PBEsol run on KInBr3 (P-3), Ca substituting for K (9-fold site), 1 in 8 (remark: doubtful: the moment doesn't fit the electron count, so bands are partly filled on this k-mesh) finished: net spin moment of the cell = 0.778 μB, largest spin moment on one atom = 0.142 μB
PBEsol run on monoclinic InGa2Al2P5 (Cm, monoclinic), neutral phosphorus vacancy (next to 1 Al, 2 Ga and 1 In), 30-atom supercell (remark: doubtful) finished: net spin moment of the cell = 0.327 μB, largest spin moment on one atom = 0.031 μB
r2SCAN run on orthorhombic LaTiNO2 (I212121, orthorhombic), chlorine dopant on an oxygen site (5-fold site), 25% Cl-doped finished: net spin moment of the cell = 1 μB, largest spin moment on one atom = 0.465 μB
PBEsol run on InGa6As7 (Cm), neutral Ga vacancy (site 5 of 6), 42-atom cell (remark: doubtful: it relaxed to a cell whose proportions differ from the given one's by over 8%) finished: net spin moment of the cell = 0.564 μB, largest spin moment on one atom = 0.105 μB